| Compound | Space group | Case | Functional | Remark | Result |
|---|---|---|---|---|---|
| CsMg3ZnPAs2 | Pmm2 | - | MACE-MPA-0+D3(BJ) (machine-learned potential) | - | energy of formation -0.5 eV/atom |
| W3VCrN5 | R3m | constrained to the Nb3VCrN5 lattice | r²SCAN | - | density of states within about 0.2 eV of the Fermi level 0.510 states/eV per atom |
| Al6Se5S | P3m1 | - | r2SCAN+D3(BJ) | - | volume 24 Å³/atom |
| 2H-YCuO2 | P6_3/mmc | - | vdW-DF-cx | doubtful | hole mass (harmonic mean over directions) 1.705 m_e |